First-principles data

Within r²SCAN+rVV10, RbSbO₃ [R3̄, #148] is found to have a mean atomic volume of 16.3 Å³ per atom.
Sr3Al3Ge2SbO14 [P321] was studied in r2SCAN meta-GGA, where its mean atomic volume equals 13.1 Å³ per atom.